Computed values

crystal  symmetry  case  functional  theoretical band gap [eV]  measured
monoclinic ScBiO$_3$  C2/m  -  sX-LDA  3.00  -
trigonal MgZn$_2$S$_3$  P31m  -  GGA-PBEsol  2.35  -
tetragonal BaZnAl$_3$  I$\bar{4}$m2  -  HSE  0.00  -
monoclinic Cd$_2$Zr$_3$O$_8$  C2/m  -2.4% [001] uniaxial strain  HISS+SOC  5.80  -
tetragonal TiAl$_2$Si  I4/mmm  -  TM  0.00  -
Al3Cu2  I4/mmm  at 4 GPa  PBEsol+SOC  0.00  -
rhombohedral scandium(III) bromide  R$\bar{3}$  -  HSE06+D3  4.41  optical gap 3.5 eV (p to d band edge, approximate, optical absorption)
GeSi3  P-4m2  +2.4% uniaxial strain along [100]  HSE  0.86  -